Simulation summary

compound & space group & case & method & remark & result & experimental value \\
\hline
CuAu-ordered CuInS2 & - & temperature: 300 & Boltzmann equation in r²SCAN & - & r²SCAN-calculated mean κph at 300 K 9.58 W/m-K; smallest principal value of the lattice thermal conductivity tensor at 300 K from the Boltzmann transport equation with r²SCAN 8.62 W/m-K; ratio of maximum to minimum directional lattice thermal conductivity at 300 K from the Boltzmann transport equation with the r2SCAN functional 1.17; mean relative spectral width of the phonon modes at 300 K from Boltzmann transport theory at the r²SCAN level 1.79 %; Wigner coherence term as a fraction of the total lattice thermal conductivity at 300 K (r2SCAN, Boltzmann transport) 0.67 % & CuInS2 (chalcopyrite, I-42d): thermal conductivity = 0.037 W/(cm K) \\
monoclinic NaNi3O6 & C2/m, No. 12 & - & r2SCAN & the magnetic order is undecided & maximum local magnetic moment 0.81 μ_B; spontaneous magnetization 0.00 T; ferromagnetic stabilization energy relative to the lowest competing magnetic order -1 meV per magnetic atom & - \\
triclinic Ni7PdSi8 & P-1, No. 2 & (11-2) surface, non-spin-polarized & r2SCAN & - & surface energy per unit area 1.74 J/m² & - \\
monoclinic HO3PTl & P2_1/c, No. 14 & - & the Bethe-Salpeter equation for an X-ray absorption spectrum (on r²SCAN's bands) & - & Bethe–Salpeter P 1s photoabsorption cross section at the lowest-energy peak 0.43 Mb & - \\